Simulation summary

Compound, System, Theory, "d_min(Br–Mo), adsorbate Br to surface Mo [Å]", Br–H bond length in the adsorbate [Å]
HBr adsorbed on Mo(110) precovered with 6.2 I per nm², 1.12 nm² cell, rev-vdW-DF2, 2.75, 1.55